First-principles data

r2SCAN+rVV10 predicts that wurtzite AlN co-doped with B (4.17% of cation sites) and Lu (4.17% of cation sites) (zero pressure, single Al₄₄B₂Lu₂N₄₈ SQS realization, uniform (no nucleation or domain walls) switching through the layered hexagonal structure) has a mean distance moved by the anions relative to the cations of 1.174 angstrom and a path-averaged dynamical charge of the anion of -2.97 e.
r²SCAN predicts that polar orthorhombic HfO₂ (No. 29) with Y on 12.5% of cation sites, filling adjacent cation planes perpendicular to the b axis one after another, and compensating vacancies on 3.12% of O sites (zero stress, Hf₂₈Y₄O₆₂ supercell, homogeneous switching with the polar and spacer layers exchanging roles) (remark: the same calculation in r2SCAN+rVV10 missed its lab check; real films switch at far lower fields) has a forward-switching intrinsic Ec, from the steepest gradient of the energy–polarization path of 12.2 MV/cm and an intrinsic coercive field from the maximum slope of the switching path, backward of 9.1 MV/cm.